Calculated properties

[DFT-LDA] RbNa2AgSO (Pmn21, no. 31): mean electron mass = 0.60 m_e
[r²SCAN+D3(BJ)-ATM] Ca4ClF3At4 (I-42m, no. 121): mean electron mass = 0.28 m_e
[r2SCAN meta-GGA] ordered BeZn0.25Cd0.75Se2 (P1, no. 1): mean electron mass = 0.19 m_e
[DFT (PBEsol)] SrPbHf2S4O2 (Imm2, no. 44) (remark: doubtful): mean electron mass = 0.34 m_e
[DFT (PBEsol)] GeB2Se4 (I422, no. 97): mean electron mass = 0.20 m_e
[MS-B86bl] CsNa2Au3Br6 (C2/m, no. 12): mean electron mass = 0.43 m_e
[DFT (PBEsol)] ordered Ga0.4Al0.6As (Cm, no. 8): mean electron mass = 0.08 m_e
[r2SCAN meta-GGA] YScAs2O8 (I-4m2, no. 119): mean electron mass = 0.57 m_e